DFT results

Q: What does r²SCAN give for KLiReF6 [P-31c]?
A: The electron DOS effective mass is 32 m_0, the effective density of states in the conduction band at room temperature is 4.6e+21 cm^-3, the energy offset of the next same-spin conduction band is 0.00 eV, the ΔE from CBM to opposite-spin CBM is 1.56 eV, the valence band DOS mass is 31 m_0 and the effective density of states at the valence band edge at room temperature is 4.4e+21 cm^-3.